Task: estimate the rev-vdW-DF2 with HSE06 band edges result for C_Te in rhombohedral bismuth(III) telluride (No. 166) (6c lattice site, coordination shell of 3 bismuth and 2 tellurium atoms, mean distance 3.36 Å, atoms exchanged with pure elemental reservoirs) (remark: not checked against measurements).
Answer: formation energy with Fermi level in mid gap 4.91 eV and most stable charge with Fermi level in mid gap -2 e

Q: What does rev-vdW-DF2 with HSE06 band edges give for As_i in monoclinic Al7BN8 (No. 8) (ordered structure, atoms exchanged with the bulk elements) (remark: a lower state may be missing; not checked against measurements)?
A: The formation energy with Fermi level in mid gap is 5.71 eV and the most stable charge with Fermi level in mid gap is 1 e.

Task: estimate the rev-vdW-DF2 with HSE06 band edges result for Ir_Zr in monoclinic zirconium dioxide (No. 14) (chemical potentials referenced to the elemental phases) (remark: not checked against measurements).
Answer: formation energy with Fermi level in mid gap 9.96 eV and most stable charge with Fermi level in mid gap -1 e

Task: estimate the rev-vdW-DF2 with HSE06 band edges result for interstitial Na in cubic SrTiO3 (Pm-3m) (with the pure elements as reservoirs) (remark: a lower state may be missing; not checked against measurements).
Answer: formation energy with Fermi level in mid gap 1.80 eV and most stable charge with Fermi level in mid gap 1 e

Task: estimate the DFT-HSE06 result for H_i in 2H-tungsten diselenide (chemical potentials referenced to the elemental phases) (remark: not checked against measurements).
Answer: formation energy with Fermi level in mid gap 1.08 eV, most stable charge with Fermi level in mid gap 1 e, formation energy with Fermi level at valence band top (charge +1) 0.33 eV and formation energy with Fermi level at valence band top (charge 0) 1.44 eV

Q: What does rev-vdW-DF2 with HSE06 band edges give for S_Se in wurtzite cadmium selenide (chemical potentials referenced to the elemental phases) (remark: not checked against measurements)?
A: The formation energy with Fermi level in mid gap is -0.17 eV and the most stable charge with Fermi level in mid gap is 0.00 e.

Task: estimate the DFT-HSE06 result for Cu_i in rutile stannic oxide (chemical potentials referenced to the elemental phases) (remark: a lower state may be missing; not checked against measurements).
Answer: formation energy with Fermi level in mid gap 0.35 eV, most stable charge with Fermi level in mid gap 2 e, formation energy with Fermi level at valence band top (charge +2) -2.52 eV and formation energy with Fermi level at valence band top (charge +1) -0.21 eV

Q: What does DFT-HSE06 give for Ni on Ga's site in α-Ga2O3 (R-3c) (with the pure elements as reservoirs) (remark: a hybrid suits this metal reservoir poorly; not checked against measurements)?
A: The formation energy with Fermi level in mid gap is 2.14 eV, the most stable charge with Fermi level in mid gap is -1 e, the formation energy with Fermi level at valence band top (charge +3) is 1.17 eV, the formation energy with Fermi level at valence band top (charge +2) is 1.18 eV, the formation energy with Fermi level at valence band top (charge +1) is 1.31 eV and the formation energy with Fermi level at valence band top (charge 0) is 2.69 eV.